## CoSnO3 [R3c], at 600 K
r2SCAN+U results
lattice thermal conductivity within one 100 nm grain (a): 4.3 W/(m K)
lattice thermal conductivity within one 100 nm grain (b): 4.3 W/(m K)
lattice thermal conductivity within one 100 nm grain (c): 4.5 W/(m K)